DFT results

With r2SCAN meta-GGA, we obtain for L21 GeRu2Ti a magnetic moment per atom of 0.0 μ_B/atom.
Calculations on Heusler InPt2Sc with r2SCAN meta-GGA yield a theoretical density of 13.01 g/cc, a decomposition energy ΔEd (compound minus competing phases) of 12 meV per atom, an energy of cohesion of 5.46 eV atom⁻¹ and a DOS(EF) of 0.43 per eV per atom.
With r2SCAN+rVV10, we obtain for NaSbS2 (C2/c) a magnetic moment per atom of 0.0 μ_B/atom.
With r2SCAN meta-GGA, we obtain for C4Hf3Sc (R-3m, #166) a bulk modulus B of 218 GPa.
With r2SCAN meta-GGA, we obtain for SrC3H (P-3m1) a bulk modulus B of 110 GPa.
Calculations on HfO6PbSnTi (R3m, #160) with r2SCAN meta-GGA yield a magnetic moment per atom of 0.0 μ_B/atom.
Calculations on BaO4Tl2 (P21/m, #11) with r2SCANh yield a volume of 17 A^3/atom.
With r2SCAN meta-GGA, we obtain for BeCa2Pd6 (Fm-3m, #225) an electron-phonon resistivity at 300 K of 7 micro-ohm cm.
Calculations on the (110) surface of TiTaB2 (P21/m) with r2SCAN meta-GGA yield a work function φ of 4.0 eV.
With r2SCAN meta-GGA, we obtain for the (101) surface of Al2MgSc (P4/mmm, #123) a surface energy of 1.5 J/m^2.
With r2SCAN meta-GGA, we obtain for F2Sr2Te (I4/mmm, #139) (remark: or more) a largest principal effective mass of holes of 50 m_0.
Calculations on Hf2O6Ti (C2/c, #15) with r2SCAN meta-GGA yield a magnetic moment per atom of 0.0 μ_B/atom.